Task: estimate the LAK + Landauer transport result for the H-doped Σ9 (114)[1-10] symmetric tilt grain boundary in bcc Mo (at interstitial sites, 1.19 atoms nm⁻² of solute) (remark: the same calculation in r2SCAN missed its lab check on pure metals' clean boundaries).
Answer: Δγ_GB (specific resistance change from the clean GB) -0.031 fΩ m², resistance-area product 0.925 fΩ m², average probability of electron reflection 52.3 % and Landauer conductance per unit cross-sectional area 0.5651 ×10¹⁵ S/m²

Task: estimate the rev-vdW-DF2 result for SiCl2OC(CH3)(CHC(CH3)(O)) adsorbed on Si-terminated CoSi2(111).
Answer: sum of net atomic Bader charges over the adsorbate -1.48 e, ΔΦ_ads at an area of 1.49 nm² per adsorbate -0.25 eV and highest adsorbate normal-mode frequency (harmonic approximation) 3036 1/cm